1. monoclinic TlCoZrSe<sub>3</sub> (space group P2<sub>1</sub>/m): DFT-HSE06 calculated least direct gap 1.16 eV, calculated band gap with spin-orbit coupling 1.02 eV
2. monoclinic Ta<sub>5</sub>Al<sub>3</sub> (space group C2/m): DFT-r2SCAN volume 16.9 Å³ per atom
3. tetragonal Sc<sub>3</sub>MgHf<sub>2</sub> (space group P4/mmm): DFT-r2SCAN mean Bader charge (Sc) 1.08 e, mean Bader charge (Mg) -0.51 e, mean Bader charge (Hf) -1.37 e
4. triclinic Dy<sub>2</sub>Co(SO<sub>4</sub>)<sub>2</sub>(TeO<sub>3</sub>)<sub>2</sub> (space group P-1): r²SCAN+U elastic constant (C24) 1.2 GPa, elastic constant (C25) -11.0 GPa, elastic constant (C26) -2.3 GPa, elastic constant (C34) 9.5 GPa, elastic constant (C35) -4.2 GPa, elastic constant (C36) 11.9 GPa